DFT results

interstitial C defect in the near-interface region of a SiO2/4H-SiC(1-100) stack, 1.1 Å into the amorphous SiO2 from interface 1, bonded to 1 C + 1 O at charge +2, bonded to 1 O + 2 Si at charge -2, Fermi level at the VBM of 4H-SiC, against graphite by HISS (remark: one site in one model; includes a wider rearrangement of the stack; not checked against measurements) → formation energy of the defect with charge q = -1 6.88 eV
CH3CH2C* on Si-terminated C54-TiSi2(111) by rev-vdW-DF2 (remark: this method missed its lab check) → E_form using CH4 gas and H2 gas as references 2.36 eV
H at an interstitial site in amorphous In-Zn oxide (In:Zn = 2:1 at. ratio), mean over 9 sites with 3 In around the hydroxyl's O, Fermi level at the conduction band minimum, against ½H2 by hybrid DFT (HSE06) (remark: a learned potential made the glass; not checked against measurements) → formation energy at charge +1 -1.23 eV
O vacancy near the monoclinic-HfO2(001)/amorphous-SiO2 interface, 0.5 Å into the monoclinic HfO2 from interface 2, at a site bonded to 2 Hf + 1 Si, Fermi level at the VBM of monoclinic HfO2, against O2 molecules by DFT (r2SCAN) (remark: one site in one model; not checked against measurements) → formation energy of the defect with charge q = 0 6.23 eV, formation energy of the defect with charge q = -1 10.61 eV, formation energy of the defect with charge q = -2 15.57 eV
acac adsorbed on Al/Ni-terminated NiAl(110) precovered with 6.4 O per nm², 0.94 nm² cell, acac: acetylacetonate by optB88-vdW//rev-vdW-DF2 (remark: the same calculation in rev-vdW-DF2 missed its lab check on clean surfaces; the search may have missed a lower arrangement of the layer) → ΔEf (vs. CH4(g), H2O(g), H2(g)) 3.24 eV, adsorption energy relative to that on the clean surface (positive = destabilized) -0.46 eV
Cl at an interstitial site in amorphous In-Ga oxide (In:Ga = 2:1 at. ratio), at a site where it rests at charge -1 as a chloride ion, with Cl bonded to In at 2.47 Å, Ga at 2.70 Å, In at 2.83 Å, Fermi level at the conduction band minimum, against ½Cl2 by DD-PBE0 (remark: a learned potential made the glass; not checked against measurements; one site in one model; includes a lasting rearrangement of the glass) → formation energy at charge -1 -0.64 eV
interstitial Cl in amorphous In-Ga-Zn oxide (In:Ga:Zn = 3:2:1), at a site where it rests at charge -1 as a chloride ion, with Cl bonded to Zn at 2.29 Å, Ga at 2.57 Å, Fermi level at the conduction band minimum, against ½Cl2 by hybrid DFT (HSE06) (remark: a learned potential made the glass; not checked against measurements; one site in one model) → formation energy at charge -1 0.22 eV
Ir(111) with adsorbed CH3N(C)CH2 by RPBE//rev-vdW-DF2 (remark: the same calculation in rev-vdW-DF2 missed its lab check) → ΔEf (vs. CH4(g), NH3(g), H2(g)) 4.20 eV
TaCp(CO) adsorbed on Al-terminated Al3Ta(110) by rev-vdW-DF2 (remark: this method missed its lab check) → E_form using solid Ta and CH4, H2O and H2 gases as references 5.65 eV
adsorbed CH3CH(CH2)CH3 on Al/Sc-terminated Al3Sc(111) by optB88-vdW//rev-vdW-DF2 (remark: the same calculation in rev-vdW-DF2 missed its lab check) → E_form using CH4 gas and H2 gas as references 2.01 eV
one extra H2O molecule (intact or dissociated into two OH groups) in amorphous In-Ga-Zn-O (In:Ga:Zn = 5:1:6), at a site beside a void where it rests at charge 0 as two hydroxyls, with O bonded to Zn at 1.99 Å, In at 2.30 Å, In at 2.47 Å, and O bonded to Zn at 2.01 Å, Zn at 2.03 Å, In at 2.16 Å, Fermi level at the conduction band minimum, against water vapour by DD-PBE0 (remark: a learned potential made the glass; not checked against measurements, and a related check on crystals missed; without dispersion; one site in one model) → formation energy at charge 0 -1.10 eV
Ru(0001) with adsorbed Ru(CH3)F4 by r2SCAN+rVV10//rev-vdW-DF2 (remark: the same calculation in rev-vdW-DF2 missed its lab check; some starts fell apart, so it may be short-lived) → E_form using solid Ru and CH4, HF and H2 gases as references -0.32 eV
N on O's site in amorphous InGaZnO4 of low density (4.75 g/cm³), at an O site originally bonded to Ga at 1.82 Å, In at 2.06 Å, In at 2.11 Å, Fermi level at the conduction band minimum, against ½N2 and ½O2 by HISS (remark: a learned potential made the glass; not checked against measurements, and a related check on crystals missed; one site in one model) → formation energy at charge +1 6.41 eV, formation energy at charge -1 4.34 eV
single N-for-O substitution in an amorphous oxide with cation composition In:Ga:Zn = 2:1:1, O position with first-shell Zn at 1.91, 1.95 Å and In at 2.18, 2.28 Å in the undefected host, EF at the CB minimum, (1/2)N2 and (1/2)O2 as energy references by HISS (remark: a learned potential made the glass; not checked against measurements, and a related check on crystals missed; a single hole may be bound too weakly; one site in one model) → formation energy at charge 0 4.88 eV
a Ga vacancy near the interface of Al2O3 on GaN(0001), 0.8 Å into the GaN from interface 1, the Ga face, (0001), of GaN against Al2O3, at a site bonded to 3 N + 1 O, Fermi level at the VBM of GaN, against α-Ga by hybrid DFT (HSE06) (remark: one site in one model; a broken-symmetry spin state; a hybrid's energy for a metal is a doubtful reference; not checked against measurements) → formation energy of the defect with charge q = 0 7.39 eV
amorphous indium zinc oxide (1:3 In:Zn) with one O replaced by N, O position with first-shell Zn at 1.99, 2.02 Å and In at 2.13, 2.30 Å in the undefected host, EF at the CB minimum, (1/2)N2 and (1/2)O2 as energy references by HSE06 (relaxed in HSE06) (remark: a learned potential made the glass; not checked against measurements, and a related check on crystals missed; one site in one model) → formation energy at charge +1 5.99 eV, formation energy at charge 0 4.84 eV, formation energy at charge -1 3.65 eV
CH3CH(O)CH2NC adsorbed on Ni-terminated δ-Ni2Si(100) (axes b < a < c) by rev-vdW-DF2 (remark: this method missed its lab check) → energy of formation from CH4(g), NH3(g), H2O(g) and H2(g) 3.81 eV
CCHC(O)CHCC adsorbed on Rh(211) by RPBE//rev-vdW-DF2 (remark: the same calculation in rev-vdW-DF2 missed its lab check) → ΔEf (vs. CH4(g), H2O(g), H2(g)) 9.00 eV
Mo(110) with adsorbed CH3CH2O by rev-vdW-DF2 (remark: this method missed its lab check) → ΔEf (vs. CH4(g), H2O(g), H2(g)) -0.16 eV
OH adsorbed on Al/Rh-terminated RhAl(110) by optB88-vdW//rev-vdW-DF2 (remark: the same calculation in rev-vdW-DF2 missed its lab check) → E_form using H2O gas and H2 gas as references -0.76 eV
Mo(PF3)3 bound to the silicon-terminated (10-11) face of hexagonal-phase MoSi2 by optB88-vdW//rev-vdW-DF2 (remark: the same calculation in rev-vdW-DF2 missed its lab check) → E_form using solid Mo and HF, PH3 and H2 gases as references -7.84 eV
interstitial H near the interfaces of the HfO2/SiO2/Si(001) structure, 1.0 Å into the Si from interface 1, the upper (001) face of Si against SiO2, bonded to 2 Si at charge +1, bonded to 1 Si at charge -1, Fermi level at the VBM of Si, against H2 molecules by DFT (r2SCAN) (remark: one site in one model; not checked against measurements) → formation energy of the defect with charge q = +1 0.73 eV
F on O's site in amorphous In-Ga oxide (In:Ga = 1:1), at an O site originally bonded to Ga at 1.83 Å, In at 2.11 Å, In at 2.16 Å, Fermi level at the conduction band minimum, against ½F2 and ½O2 by DFT (r2SCAN) (remark: a learned potential made the glass; not checked against measurements; one site in one model; includes a lasting rearrangement of the glass) → formation energy at charge -1 0.66 eV
CH3CC adsorbed on Si-terminated Mo3Si(110) by rev-vdW-DF2 (remark: this method missed its lab check) → E_form using CH4 gas and H2 gas as references 3.31 eV